Calculations on the titanium molybdenum rhenium sulfide TiMoReS6 (Cm) (+3.6% uniaxial strain along [100], other dimensions held) with r²SCAN+D3(BJ) yield an avg. NN distance rNN of 2.392 Å, a shortest bond length from Mo to its first coordination sphere of 2.403 Å and a longest Mo–X distance (X = first-shell neighbor) of 2.407 Å.

With DFT (r2SCAN), we obtain for L12 Pd3Sn (Pm-3m) (-3% biaxial strain in the (001) plane, other dimensions held) an avg. NN distance rNN of 2.745 Å, a shortest bond length from Sn to its first coordination sphere of 2.745 Å and a longest Sn–X distance (X = first-shell neighbor) of 2.788 Å.

With r²SCAN+D3(BJ), we obtain for C2N4O4Se3 (C2/c) (on the lattice of C2N4O4S3) an avg. NN distance rNN of 1.441 Å and an average of the 2 shortest interatomic distances from the Se site of 1.778 Å.

With DFT-PBEsol, we obtain for TaRuCoGa (F-43m) (+2% biaxial strain in the (111) plane, other dimensions held) an avg. NN distance rNN of 2.603 Å, a shortest bond length from Co to its first coordination sphere of 2.594 Å and a longest Co–X distance (X = first-shell neighbor) of 2.660 Å.

With DFT (r2SCAN), we obtain for Sn2Ge3Se2Te3 (Imm2) (+3% uniaxial strain along [001], other dimensions held) an avg. NN distance rNN of 2.793 Å, a shortest bond length from Ge to its first coordination sphere of 2.643 Å and a longest Ge–X distance (X = first-shell neighbor) of 3.726 Å.

Calculations on the Ni-Fe-Ga compound Ni4FeGa5 (P4/mmm) (on the lattice of Ru4FeGa5) with DFT (r2SCAN) yield an avg. NN distance rNN of 2.578 Å.

Calculations on the Co-Ti-Cu compound CoTi3Cu4 (P4mm) (+3.6% shear strain between [110] and [001]) with DFT (r2SCAN) yield an avg. NN distance rNN of 2.542 Å, a shortest bond length from Ti to its first coordination sphere of 2.575 Å and a longest Ti–X distance (X = first-shell neighbor) of 2.914 Å.

Calculations on TaS2 (tantalum disulfide) (R-3m) (+2% uniaxial strain along [0001], other dimensions held) with r²SCAN+D3(BJ) yield an avg. NN distance rNN of 2.467 Å, a shortest bond length from S to its first coordination sphere of 2.466 Å and a longest S–X distance (X = first-shell neighbor) of 2.467 Å.

With DFT-PBEsol, we obtain for CaCoFeGe2 (I-4m2) (on the lattice of CaIrFeGe2) an avg. NN distance rNN of 2.508 Å and an average of the 4 shortest interatomic distances from the Co site of 2.334 Å.

With DFT-PBEsol, we obtain for TiMnFe4 (F-43m) (+1.12% shear strain between [001] and [110]) an avg. NN distance rNN of 2.449 Å, a shortest bond length from Mn to its first coordination sphere of 2.719 Å and a longest Mn–X distance (X = first-shell neighbor) of 2.868 Å.

With DFT (r2SCAN), we obtain for Al2B2N3As (R3m) (on the lattice of Ga2B2N3As) an avg. NN distance rNN of 1.735 Å and an average first-shell bond length around the Al site of 1.912 Å.

Calculations on the Co-Rh-Ni compound CoRhNi10 (I4/mmm) (+0.75% shear strain between [001] and [110]) with DFT (r2SCAN) yield an avg. NN distance rNN of 2.460 Å, a shortest bond length from Co to its first coordination sphere of 2.484 Å and a longest Co–X distance (X = first-shell neighbor) of 2.552 Å.

Calculations on PbCO3 (lead carbonate) (Pmmn) (on the lattice of BaCO3) with hybrid DFT (HSE06) yield an avg. NN distance rNN of 1.527 Å and an average of the 16 shortest interatomic distances from the Pb site of 2.981 Å.

Calculations on the cobalt palladium silicide Co2PdSi2 (P4/mbm) (+2.4% biaxial strain in the (100) plane, other dimensions held) with DFT (r2SCAN) yield an avg. NN distance rNN of 2.394 Å, a shortest bond length from Si to its first coordination sphere of 2.361 Å and a longest Si–X distance (X = first-shell neighbor) of 2.859 Å.

With DFT-PBEsol, we obtain for low-temperature monoclinic BaBiO3 (P21/c) (+3.6% shear strain between [010] and [100]) an avg. NN distance rNN of 2.257 Å, a shortest bond length from O to its first coordination sphere of 2.120 Å and a longest O–X distance (X = first-shell neighbor) of 2.314 Å.

With DFT (r2SCAN), we obtain for the magnesium cobalt platinum boride MgCoPt2B (P4/mmm) (on the lattice of MgCoNi2B) an avg. NN distance rNN of 2.058 Å and an average of the 2 shortest interatomic distances from the Pt site of 1.909 Å.

With DFT (r2SCAN), we obtain for Zr3Pd2Cu (Cmmm) (on the lattice of Zr3Co2Cu) an avg. NN distance rNN of 2.729 Å and an average of the 8 shortest interatomic distances from the Pd site of 2.786 Å.

With DFT (r2SCAN), we obtain for ScAgTiSe4 (Imma) (on the lattice of ScAgZrSe4) an avg. NN distance rNN of 2.635 Å and an average of the 6 shortest interatomic distances from the Ti site of 2.630 Å.

With DFT-PBEsol, we obtain for YMn3Al3GaO12 (R-3) (spins 120° order) an avg. NN distance rNN of 1.928 Å.

Calculations on the Ca-Ni-Au compound Ca4NiAu3 (Pmm2) (on the lattice of Ca4NiCu3) with DFT-PBEsol yield an avg. NN distance rNN of 2.795 Å and an average of the 2 shortest interatomic distances from the Au site of 2.674 Å.

Calculations on the Sc-Pt-Al-Pb compound Sc2PtAl4Pb2 (I4/mmm) (on the lattice of Sc2PtAl4Ge2) with DFT (r2SCAN) yield an avg. NN distance rNN of 2.598 Å and an average of the 9 shortest interatomic distances from the Pb site of 2.892 Å.

With DFT (r2SCAN), we obtain for the Ni-Mo-Ir compound NiMo5Ir2 (P-4m2) (on the lattice of TiMo5Ir2) an avg. NN distance rNN of 2.522 Å and an average of the 14 shortest interatomic distances from the Ni site of 2.871 Å.

With hybrid DFT (HSE06), we obtain for alpha-tungsten trioxide (P4/nmm) (+2.25% shear strain between [100] and [001]) an avg. NN distance rNN of 1.816 Å, a shortest bond length from W to its first coordination sphere of 1.739 Å and a longest W–X distance (X = first-shell neighbor) of 1.893 Å.

Calculations on a two-dimensional (2D) nanosheet of PbI2 (lead iodide) (+1% biaxial strain in its plane) with DFT (r2SCAN) yield an avg. NN distance rNN of 3.264 Å, a thickness d from the bottommost to the topmost atom of 3.675 Å, a shortest bond length from Pb to its first coordination sphere of 3.264 Å and a longest Pb–X distance (X = first-shell neighbor) of 3.264 Å.

With DFT (r2SCAN), we obtain for LaCuO3 (R-3c) (-3% uniaxial strain along [0001], other dimensions held) an avg. NN distance rNN of 2.038 Å, a shortest bond length from La to its first coordination sphere of 2.467 Å and a longest La–X distance (X = first-shell neighbor) of 2.670 Å.

Calculations on InAl7As7P (Cm) (+3% biaxial strain in the (100) plane, other dimensions held) with DFT (r2SCAN) yield an avg. NN distance rNN of 2.484 Å, a shortest bond length from P to its first coordination sphere of 2.442 Å and a longest P–X distance (X = first-shell neighbor) of 2.584 Å.

With hybrid DFT (HSE06), we obtain for the potassium tantalum niobium oxide K4Ta3NbO12 (Im-3m) (+2% biaxial strain in the (111) plane, other dimensions held) an avg. NN distance rNN of 2.182 Å, a shortest bond length from O to its first coordination sphere of 2.018 Å and a longest O–X distance (X = first-shell neighbor) of 2.022 Å.

Calculations on the cobalt aluminum selenide Co3Al2Se6 (R3) (spins up-up-down) with DFT-PBEsol yield an avg. NN distance rNN of 2.304 Å.

Calculations on the Ru-Cu-Al compound RuCuAl3 (I4mm) (+4.5% shear strain between [110] and [001]) with DFT (r2SCAN) yield an avg. NN distance rNN of 2.511 Å, a shortest bond length from Ru to its first coordination sphere of 2.511 Å and a longest Ru–X distance (X = first-shell neighbor) of 3.123 Å.

With rev-vdW-DF2, we obtain for Cr2PdTe6 (P-31m) (+1% uniaxial strain along [11-20], other dimensions held) an avg. NN distance rNN of 2.689 Å, a shortest bond length from Cr to its first coordination sphere of 2.683 Å and a longest Cr–X distance (X = first-shell neighbor) of 2.688 Å.

With DFT (r2SCAN), we obtain for the yttrium zirconium oxide YZr4O10 (I4/m) (+1.5% shear strain between [110] and [001]) an avg. NN distance rNN of 2.202 Å, a shortest bond length from Zr to its first coordination sphere of 2.185 Å and a longest Zr–X distance (X = first-shell neighbor) of 2.247 Å.

With DFT (r2SCAN), we obtain for Nb2TiGeC4 (P3m1) (on the lattice of Nb2TiSiC4) an avg. NN distance rNN of 2.019 Å and an average of the 4 shortest interatomic distances from the Ge site of 1.999 Å.